* corundum-type Ga2O3, substitutional Pd on the Ga site (Pd(Ga)): DD-RSH-CAM zero-phonon transition energy for hole capture by the q = 0 defect 3.26 eV, d_FC (hole capture, initial charge state 0) 1.28 eV, average vibrational quantum for hole capture by a center of charge 0 65 meV, lower bound on the electron–phonon coupling strength (Huang–Rhys S) for hole capture at defect charge 0 19.8, classical barrier for nonradiative hole capture in charge state 0 0.77 eV, PL peak position for radiative hole capture by the 0 charge state 1.98 eV